HSE06 + Boltzmann transport with a constant relaxation time gives niobium sulfide (Nb$_{3}$S$_{4}$) (P6$_{3}$/m, hexagonal) (r2SCAN structure) (remark: the same calculation in r2SCAN missed its lab check on Hall coefficients for a constant mean free path; the mean Hall coefficient's sign depends on the scattering that is assumed; so anisotropic that a polycrystal's value can lie far from the mean) a 295 K ordinary Hall coeff. (low field, B along a, − for electrons, + for holes) of -12.3 ×10⁻¹⁰ m³/C, an ordinary Hall coefficient R$_{0}$ in the low-field limit (T = 295 K, H ∥ c, negative for electrons) of -7.24 ×10⁻¹⁰ m³/C and a direction-averaged ordinary low-field Hall coefficient R$_{H}$ at 295 K (negative for electrons) of -10.6 ×10⁻¹⁰ m³/C.
PBEsol + Boltzmann transport with a constant relaxation time predicts that the Ca-Ir compound Ca$_{5}$Ir (Pnma, orthorhombic) (r2SCAN structure, axes c < a < b) (remark: the same calculation in r2SCAN missed its lab check on Hall coefficients for a constant mean free path) has a 295 K ordinary Hall coeff. (low field, B along a, − for electrons, + for holes) of -8.50 ×10⁻¹⁰ m³/C, an ordinary R$_{H}$ at 295 K (H ∥ b, low-field limit, negative if electron-like) of -2.90 ×10⁻¹⁰ m³/C, an ordinary Hall coefficient R$_{0}$ in the low-field limit (T = 295 K, H ∥ c, negative for electrons) of -5.83 ×10⁻¹⁰ m³/C and a direction-averaged ordinary low-field Hall coefficient R$_{H}$ at 295 K (negative for electrons) of -5.74 ×10⁻¹⁰ m³/C.
LAK + Boltzmann transport with a constant relaxation time predicts that Heusler ScCu2In (Fm-3m) (r2SCAN structure) (remark: the same calculation in r2SCAN missed its lab check on Hall coefficients for a constant mean free path; the mean Hall coefficient's sign depends on the scattering that is assumed) has an ordinary low-field Hall coefficient R$_{H}$ at 295 K (negative for electrons) of -0.181 ×10⁻¹⁰ m³/C.
r2SCAN+SOC + Boltzmann transport with a constant mean free path predicts that the Hf-Ni compound HfNi$_{3}$ (P6$_{3}$/mmc, hexagonal) (r2SCAN structure) (remark: the same calculation in r2SCAN missed its lab check; the mean Hall coefficient's sign depends on the scattering that is assumed; so anisotropic that a polycrystal's value can lie far from the mean) has a 295 K ordinary Hall coeff. (low field, B along a, − for electrons, + for holes) of -6.72 ×10⁻¹⁰ m³/C, an ordinary Hall coefficient R$_{0}$ in the low-field limit (T = 295 K, H ∥ c, negative for electrons) of 10.1 ×10⁻¹⁰ m³/C and a direction-averaged ordinary low-field Hall coefficient R$_{H}$ at 295 K (negative for electrons) of -1.09 ×10⁻¹⁰ m³/C.